scandium indium oxide (Sc3InO6) [R-3, no. 148]
functional: DFT-r2SCAN
shear modulus: 75 GPa
Young's modulus: 198 GPa

rhenium triboride [P-6m2, no. 187]
functional: r2SCAN, with independent particles
film's extinction coefficient k at 193 nm: 1.67
film's refractive index n at 193 nm: 2.26

yttrium scandium zirconium nitride (YSc2Zr2N5) [R-3m, no. 166]
functional: DFT-r2SCAN
density: 5.83 g/cm³
energy above competing phases: 44 meV/atom
states at Fermi level: 0.19 per eV per atom

NbMn2P12 [C2/c]
functional: PBEsol+U, on the structure from r2SCAN+U
electronic permittivity: 19.87

lithium silver scandium sulfide (LiAgSc2S4) [Imma, no. 74]
functional: DFT-r2SCAN
bulk modulus: 71 GPa

rubidium tin oxide (Rb6Sn2O7) [P21, no. 4]
functional: DFT-r2SCAN
shear modulus: 13 GPa
Young's modulus: 34 GPa

PtZn4 intermetallic [P213, no. 198], (111) face
functional: DFT-r2SCAN
surface energy: 1.03 J/m2

chalcopyrite CuBSe2 [I-42d], temperature: 300
functional: Boltzmann equation in PET-MAD, on a structure that the potential relaxed and DFT didn't
share of the lattice thermal conductivity that is tunnelling between modes at 300 K by the Boltzmann equation in a learned potential: 3.00 %
share of the heat-carrying phonons' scattering that is by four-phonon collisions at 300 K by the Boltzmann equation in a learned potential: 8.4 %
free path beyond which half of the heat is carried at 300 K by the Boltzmann equation in a learned potential: 81.7 nm
lattice thermal conductivity along a at 300 K by the Boltzmann equation in a learned potential: 6.21 W/(m K)
lattice thermal conductivity along b at 300 K by the Boltzmann equation in a learned potential: 6.21 W/(m K)
lattice thermal conductivity along c at 300 K by the Boltzmann equation in a learned potential: 6.98 W/(m K)

Sr2SiSb4 [I-42d, no. 122]
functional: DFT-HSE06
calculated least direct gap: 0.23 eV

MnInAlS4 [I-4]
functional: DFT-HSE06
calculated least direct gap: 3.28 eV

ScCoBC [P4/nmm, no. 129]
functional: DFT-PBEsol
remark: the magnetic order is undecided
largest atomic moment: 0.53 μB
magnetisation: 0.00 T
size of the spin polarisation at Fermi level: 0.00 %
lead of parallel spins over the best other order: -1 meV per magnetic atom

ZnBeGe2N4 [I-4, no. 82]
functional: DFT-r2SCAN
calculated least direct gap: 2.91 eV

CaIn4Pb5 intermetallic [P4/mmm, no. 123]
functional: DFT-r2SCAN
formation energy: -0.15 eV/atom

thallium tungsten oxide (Tl4WO5) [P1, no. 1], without spin polarization
functional: r2SCAN+rVV10
shear modulus: 7.8 GPa
Young's modulus: 20.5 GPa

CsRbMgHg2Te4 [Ima2, no. 46], (010) face
functional: r2SCAN+rVV10
ionization energy: 4.89 eV

magnesium tin arsenide (Mg3Sn6As8) [P4332, no. 212]
functional: r2SCAN+rVV10
density: 4.92 g/cm³
energy above competing phases: 79 meV/atom
cohesive energy: 3.21 eV/atom